Ge3Cl2Br4 (P-3m1) (under biaxial strain of +3.6% in the (0001) plane, other dimensions fixed) was studied in rev-vdW-DF2, where its CBM effective mass equals 0.48 mₑ.

Within r2SCAN, AlHg2AgSe2S2 (P1) is found to have a CBM effective mass of 0.10 mₑ.

Within r2SCAN, Rb3SbF6 (R3) (under biaxial strain of -1% in the (0001) plane) is found to have a CBM effective mass of 1.95 mₑ.

Within r2SCAN, IrN2 (P21/c) (+1% uniaxial strain along [010]) is found to have a CBM effective mass of 1.50 mₑ.

Within HSE06, C6Cl4S6Ru2 (C2/m) (at 2 GPa) (remark: doubtful) is found to have a CBM effective mass of 0.92 mₑ.

C13H6F3I2N (P212121) was studied in LDA, where its CBM effective mass equals 4.12 mₑ.

Within PBEsol, triclinic silver dimolybdate (under biaxial strain of -1% in the (100) plane) (remark: doubtful) is found to have a CBM effective mass of 2.21 mₑ.

Zn3Mg2SeSTe3 (C2221) was studied in r2SCAN+D4, where its CBM effective mass equals 0.18 mₑ.

ordered InTe0.5Se0.5 (P3m1) was studied in r2SCAN+rVV10, where its CBM effective mass equals 0.09 mₑ.

Within optB86b-vdW, Al5PAs3Sb (Imm2) (remark: doubtful) is found to have a CBM effective mass of 0.36 mₑ.

cesium monouranate (Cmmm) was studied in r2SCAN (remark: doubtful), where its CBM effective mass equals 6.43 mₑ.

Bi2CaSiO6 (R3) was studied in r2SCAN, where its CBM effective mass equals 0.74 mₑ.

Ge3PO4F3 (R3) was studied in r2SCAN+rVV10, where its CBM effective mass equals 1.09 mₑ.

Within mTASK, double perovskite cesium sodium indium chloride is found to have a CBM effective mass of 0.73 mₑ.

Within r2SCAN, SbGaS2Se (Cm) is found to have a CBM effective mass of 1.04 mₑ.

Within HSE06, Cd3S2Te (Cm) (under biaxial strain of +3% in the (001) plane) is found to have a CBM effective mass of 0.14 mₑ.